DFT results

crystal	space group	method	result
Na2MoO3(SeO3)	P63	r²SCAN+U	E_f -1.72 eV per atom
yttrium indium nitride (Y2In3N5)	Cmc21	DFT-r2SCAN	E_f -0.74 eV per atom
Cs2LaIO6	R-3m	r²SCAN+rVV10	E_f -1.85 eV per atom
rubidium copper manganese telluride (RbCuMnTe2)	I-4m2	DFT-HSE06	calculated band-gap energy 2.45 eV
Sr2Mn2As2O	Pccm	DFT-r2SCAN	ρ 4.66 g/cm^3; decomposition energy ΔE_d (compound minus competing phases) 59 meV/atom; cohesion energy 4.12 eV per atom
yttrium palladium germanide (YPdGe2)	Cmcm	DFT-r2SCAN	B_0 105 GPa
CaAlH5	C2/c	DFT-PBE	ρ 1.44 g/cm^3; decomposition energy ΔE_d (compound minus competing phases) 54 meV/atom; cohesion energy 2.62 eV per atom
sodium vanadium oxide (NaVO2)	P3m1	DFT-r2SCAN	total magnetic moment per atom 0.00 μB per atom
BaTa2N4	Cmcm	DFT-HSE06	calculated band-gap energy 1.15 eV
rubidium chromium chloride (RbCrCl3)	P4/mbm	r²SCAN+U	V/N 25.5 A^3/atom
Ta3V2Ga3C	P63/mcm	DFT-PBE	total magnetic moment per atom 0.00 μB per atom
lutetium aluminum oxide (Lu3AlO6)	R3	DFT-r2SCAN	total magnetic moment per atom 0.00 μB per atom
IrTeI	P42/mmc	rev-vdW-DF2	total magnetic moment per atom 0.00 μB per atom
VCl4	P21/c	r²SCAN+U	V/N 31.1 A^3/atom
intermetallic KZnBi	P-6m2	DFT (LDA)	total magnetic moment per atom 0.00 μB per atom
xenotime YPO4	I41/amd	DFT-r2SCAN	shear modulus G 65 GPa; E 171 GPa
strontium lanthanum scandium oxide (SrLaScO4)	Aem2	DFT-PBE	E_f -3.27 eV per atom
nickel indium telluride (NiIn2Te4)	I4/m	DFT-r2SCAN	E_f -0.29 eV per atom
barium lead oxide (BaPb3O6)	P4mm	the learned potential PET-MAD, at its own relaxed structure and not DFT's	V_0 (MLIP-relaxed structure) 15.87 A^3/atom; ML-potential energy of formation for structures optimised with the same potential -1.437 eV per atom; energy relative to competing phases from a machine-learning potential at its own optimized geometries 86 meV/atom
KSbS2	R-3m	r²SCAN+rVV10	V/N 25.6 A^3/atom
K2Ti(BO3)2	R-3m	DFT-r2SCAN	shear modulus G 44 GPa; E 112 GPa
LiMnCrF6	P-31c	DFT-r2SCAN	E_f -3.08 eV per atom
cadmium iridium oxide (CdIr2O6)	P-31m	DFT-r2SCAN	largest site-resolved magnetic moment 0.69 μB; J_s 0.00 T
Hf6Os8Be15	Fm-3m	DFT-r2SCAN	ρ 12.30 g/cm^3; decomposition energy ΔE_d (compound minus competing phases) 254 meV/atom; cohesion energy 5.81 eV per atom; Fermi-level density of states 0.65 per eV per atom